Simulation summary

According to PBEsol+DMFT, SrPdAuAsSb (P4/nmm, tetragonal) has a max. long-lived d moment (PM state) of 0.010 μ_B, a maximum instantaneous local moment of a d shell of 0.653 μ_B and a ratio of the quasiparticle effective mass to the band mass of 1.010.